Calculations on substitutional Pd on the Hf site (PdHf) in monoclinic hafnium dioxide (P21/c) (spin magnetic moments of 1 and 0 μB in charge states +1 and 0, respectively) with DD-r²SCAN + one-dimensional multiphonon theory with HSE06 coupling (remark: the host also self-traps holes; such values missed their lab check badly, and real capture can be far faster) yield a direct multiphonon hole capture cross-section at 300 K, charge state 0 of 1.1e-14 cm². With DD-r²SCAN + one-dimensional multiphonon theory with HSE06 coupling, we obtain for a vacancy–Mg defect pair (VC–MgSi) in 4H-carborundum (P63mc) (hk configuration, Si(h) and C(k) sites, total magnetic moment 1 μ_B for q = +1 and 0 μ_B for q = 0) (remark: from an extrapolated curve; near or past the s-wave limit, so it only shows fast capture; such values missed their lab check badly, and real capture can be far faster) a direct multiphonon hole capture cross-section at 300 K, charge state 0 of 2.4e-14 cm². Calculations on a vacancy–Mn defect pair (VGa–MnGa) in wurtzite gallium mononitride (spin magnetic moments of 5 and 4 μB in charge states 0 and -1, respectively) with r²SCAN + one-dimensional multiphonon theory with HSE06 coupling (remark: the spin is unsure; a lower electronic state was found; other routes probably dominate; such values missed their lab check badly, and real capture can be far faster) yield a direct multiphonon hole capture cross-section at 300 K, charge state -1 of 3e-16 cm². With HSE06 + one-dimensional multiphonon theory, we obtain for substitutional Ta on the Si site (TaSi) in beta-trisilicon tetranitride (P63/m) (spin magnetic moments of 0 and 1 μB in charge states +1 and 0, respectively) (remark: other routes probably dominate; such values missed their lab check badly, and real capture can be far faster) a direct NMP electron capture cross section, 300 K, charge state +1 of 3.9e-22 cm², a direct NMP electron capture cross section, 150 K, charge state +1 of 2.5e-22 cm², a direct NMP electron capture cross section, 450 K, charge state +1 of 1.1e-21 cm², a direct multiphonon electron capture coefficient at 300 K for the defect in charge state +1 of 5.4e-15 cm³/s and a thermal activation energy of σn near 300 K, electron capture at q = +1 of 0.04 eV.